DFT results

Within HISS, a vacancy of Ga in β-Ga2O3 (C2/m) (on the Ga site with 4 O neighbours at a mean 1.84 Å, net spin 1 μB at charge -2 and 0 μB at charge -3, in a metastable form at charge -3) (remark: one charge is never the lowest (negative U); an unsure charge correction; the host also self-traps holes; such values missed their lab check) is found to have an emission FWHM at 0 K for hole capture in charge state -3 of 0.60 eV.
gaseous RuF3(NH2) (name: amidotrifluororuthenium) was studied in B2GP-PLYP-D3(BJ)//ωB97X-D3(BJ) (remark: not checked against measurements; a ground state's spin is unsure), where its VIE equals 10.40 eV, its adiabatic ionization potential equals 9.33 eV, its electron affinity at the fixed neutral geometry equals 3.37 eV and its EA (adiabatic) equals 3.54 eV.
Within rev-vdW-DF2, subsurface C_i in Ta(110) (most stable subsurface site within 2.15 Å of the surface, 1.6 C per nm²) is found to have a maximum displacement of the host atoms of 0.62 angstrom and a host-lattice strain energy of 1.15 eV.
AlMe2Cl adsorbed on amorphous SiO2 with 2.1 OSiMe3 and 2.1 OH per nm² (not dissociated, surface concentration 0.69E14 cm-2) was studied in RPBE-D3//r2SCAN+rVV10 (remark: not checked against measurements; distant slab atoms move, so it may depend on the cell's size; one small patch, and a learned potential made the glass; counts from the monomer, though the vapour can be largely dimers; the surface is metastable, as it has a lower form), where its E_ads (negative for stable adsorption) equals -1.12 eV.
Within optB88-vdW//rev-vdW-DF2, the reaction CH3CN* → CH3C* + N* on Ir(111) (remark: the same calculation in rev-vdW-DF2 missed its lab check) is found to have an Ea from the adsorbed reactant of 0.98 eV and a transition-state energy relative to the gas-phase reactant of -0.25 eV.
Within HSE06 (relaxed in HSE06), F_O in amorphous In-Ga-Zn-O (In:Ga:Zn = 1:3:2) (EF = EC, relative to ½F2 and ½O2, O site bonded in the pristine host to Ga at 1.86, 1.87 and 2.19 Å and In at 2.30 Å) (remark: a learned potential made the glass; not checked against measurements; one site in one model) is found to have a formation energy of the defect in the +1 charge state of -0.23 eV.
Within PBEsol on HSE06 geometries, the model's 3 Al atoms bonded to six O in the amorphous Al2O3 in a stack of (0001) GaN capped with Al2O3 (remark: atoms' shifts narrowly missed their lab check; one small model of the interface; the glass has partly ordered; the frozen core made Al's shifts 12% off in test molecules) is found to have a mean initial-state Al 2p binding energy shift relative to the average in the amorphous Al2O3 interior of -0.09 eV, a minimum Al 2p binding-energy shift in the initial-state approximation, referenced to the mean line inside the amorphous Al2O3 layer of -0.38 eV and a highest Al 2p core-level BE shift excluding final-state effects, referenced to the mean line inside the amorphous Al2O3 of 0.28 eV.
Within B2GP-PLYP-D3(BJ)//ωB97X-D3(BJ), the gas-phase dissociative electron attachment e⁻ + GeMe3(OCH2CF3) → GeMe3 + OCH2CF3⁻ (remark: not checked against measurements) is found to have a 0 K thermochemical threshold energy of 1.76 eV.